Simulation summary

Q: What does r²SCAN give for YbTe3O8 (space group P-1)?
A: The states at Fermi level with spin-orbit coupling is 0.47 per eV per atom.